monoclinic Mg3ZnSi2O8 (space group Cm)
functional: SevenNet-0+D3(BJ) (machine-learned potential)
remark: doubtful: the cell and its end members may not have kept one structure
formation energy referenced to the Cmc21 phases of Mg2SiO4 and Zn2SiO4: -2.567 meV/atom

MgZnSiO4 (space group Cmc21)
functional: r2SCAN
remark: doubtful: the cell and its end members may not have kept one structure
formation energy referenced to the Cmc21 phases of Mg2SiO4 and Zn2SiO4: 1.091 meV/atom